First-principles data

compound, symmetry, case, theory, result
MgZn3O4, P3m1, -, PBEsol, V/N 11.9 A^3/atom
Pt2Ni6GeSi3, Pm, -, PBEsol, ΔHf -0.54 eV/atom
InGaO3, Cm, +2.25% shear deformation between [010] and [100], PBE, mean nearest-neighbour (NN) spacing 1.977 Å; shortest Ga nearest-neighbour distance 1.898 Å; longest Ga–neighbour distance in the first coordination sphere 2.125 Å
SrMg3, P6_3/mmc, -, LAK, electronic density of states near the Fermi level (within about 0.2 eV) 0.634 states/eV per atom